Simulation summary

r²SCAN run on Ga3AlP4 (space group P-43m), Ag on Ga's site, an ordered alloy finished: distance from the Ag atom to its nearest neighbour, P (charge +1) = 2.47 Å, displacement of the Ag atom from the lattice site (charge +1) = 0.01 Å, distance from the Ag atom to its nearest neighbour, P (charge -1) = 2.44 Å, displacement of the Ag atom from the lattice site (charge -1) = 0.02 Å, distance from the Ag atom to its nearest neighbour, P (charge -2) = 2.44 Å, displacement of the Ag atom from the lattice site (charge -2) = 0.00 Å
r²SCAN run on tetragonal ordered In0.5Al0.5P (space group P-4m2, no. 115), Ag_Al (remark: this charge state isn't settled) finished: distance from the Ag atom to its nearest neighbour, P (charge +1) = 2.47 Å, displacement of the Ag atom from the lattice site (charge +1) = 0.02 Å, distance from the Ag atom to its nearest neighbour, P (charge 0) = 2.44 Å, displacement of the Ag atom from the lattice site (charge 0) = 0.12 Å